Q: What does HSE06+D3(BJ)-ATM give for BiGaSr₆O₂ in #123 (remark: doubtful: the step to a band edge, which was taken from another method's bands, may not hold here)?
A: The computed band gap is 0.00 eV.

Q: What does PBE give for ScNbInC in P63mc?
A: The cell parameter a is 3.249 Å and the cell length c is 14.86 Å.

Q: What does PBEsol give for RuCo₃Nb₂Ti₂ in #69?
A: The V/N is 13.8 Å3/atom.

Q: What does SCAN give for S substituting for Cl in LiCl in R-3m (under +1% of biaxial strain in the (111) plane, 3.7% S)?
A: The total spin magnetic moment of the cell is 1 μ_B and the largest local spin magnetic moment μ_spin is 0.434 μ_B.

Task: estimate the PBE result for S substituting for P in Ga4As3P in P-43m (1 in 4).
Answer: cell parameter a 5.712 Å, mean distance between the dopant and its 4 nearest neighbours 2.517 Å and atomic volume change ΔΩ/Ω_0 1.444 %

Task: estimate the PW91 result for Rb substituting for Sr in Ba3SrS4 in Pm-3m (1 in 4) (remark: doubtful: it includes the strain energy of another functional's geometry).
Answer: ΔE_sub 3.01 eV

Q: What does PBE give for Au substituting for Cu in Be8Cu2MgCd in P-4m2 (1 in 8)?
A: The cell parameter a is 4.459 Å, the cell length c is 6.327 Å, the mean distance between the dopant and its 16 nearest neighbours is 2.679 Å and the atomic volume change ΔΩ/Ω_0 is 1.163 %.

Task: estimate the WC result for a (001)-cut slab of Co₂MoB₄ (around 12 Å in thickness).
Answer: work function Φ 5.13 eV

Q: What does rev-vdW-DF2 give for S_Mo× (next to 6 Se) in Mo₂W₂S₃Se₅ in #156 (36-atom supercell)?
A: The computed energy gap between occupied and unoccupied states is 0.000 eV.

Q: What does PBE give for As substituting for Ge (site 3 of 4) in Si2CGe in Cm (1 in 8)?
A: The cell parameter a is 13.25 Å, the lattice parameter b is 3.493 Å, the cell length c is 12.00 Å, the mean distance between the dopant and its 4 nearest neighbours is 2.376 Å and the atomic volume change ΔΩ/Ω_0 is 0.179 %.

Task: estimate the vdW-DF2 result for a 2D form of TiS₂ in #164 (1 monolayer).
Answer: work function Φ 5.91 eV

Q: What does LDA give for Ag_Mg (4-fold site) in Ti₃Mg₂O₈ in #186 (1 out of 4) (remark: doubtful: the moment doesn't fit the electron count, so bands are partly filled on this k-mesh)?
A: The total spin magnetic moment of the cell is 0.840 μ_B and the largest local spin magnetic moment μ_spin is 0.295 μ_B.

Task: estimate the PET-MAD-S 1.6 (machine-learned potential) result for LuF₃ (112̄0) in #164 (7.7-Å-thick slab).
Answer: E_surf 0.57 J/m2

Task: estimate the PBE+D3(BJ) result for a 2D form of Ga₂ZnS₄ in #166 (layer count 2).
Answer: hole effective mass (harmonic mean over directions) 0.597 m_0

Task: estimate the PBEsol result for P substituting for O (next to 3 Cd and 1 Mg) in MgCdZnO3 in P3m1 (1 in 18).
Answer: total spin magnetic moment of the cell 1.08 μ_B and largest local spin magnetic moment μ_spin 0.346 μ_B

Q: What does PBE+D3(BJ) give for Li₃As (112̄0) in #191 (11.3-Å-thick slab)?
A: The ionization potential (IP) is 3.78 eV.